At the r2SCAN level, the (01-12) facet of CaIrF₆ (space group R-3) shows a surface energy per unit area of 0.32 J/m^2. At the r2SCAN level, the (10-1) facet of Ba₂Mg₃F₁₀ (space group C2/m) shows a surface energy per unit area of 0.70 J/m^2. According to r2SCAN, the (116) facet of ZrTi₃Sb₂ (space group I4mm) has a surface energy per unit area of 1.45 J/m^2. At the r2SCAN+rVV10 level, the (201) facet of NaGaP (space group C2/m) shows a surface energy per unit area of 0.54 J/m^2. According to r2SCAN, the (40-1) facet of InGa₃O₆ (space group Cm) (remark: may be polar) has a surface energy per unit area of 1.03 J/m^2. At the r2SCAN level, the (011) facet of Ca₁₁Fe₂N₁₀ (space group Cm) (remark: may be polar) shows a surface energy per unit area of 0.87 J/m^2. According to r2SCAN, the (11-2) surface of Sr2(O2)F2 (space group C2/m) has a surface energy per unit area of 0.61 J/m^2. At the r2SCAN+rVV10 level, the (101) surface of Co2Ir (space group Cm) shows a surface energy per unit area of 2.70 J/m^2. According to r2SCAN, the (321) facet of CaMg₃Zn₁₂S₁₆ (space group I-43m) (remark: perhaps lowered by a distortion) has a surface energy per unit area of 0.70 J/m^2. According to r2SCAN, the (001) surface of PtGe2 (space group Pnnm) has a surface energy per unit area of 1.08 J/m^2. According to r2SCAN+rVV10, the (011) surface of Li2ZnSnS4 (space group Pc) has a surface energy per unit area of 0.48 J/m^2. At the r2SCAN level, the (331) surface of Li2CuSn (space group F-43m) shows a surface energy per unit area of 0.82 J/m^2.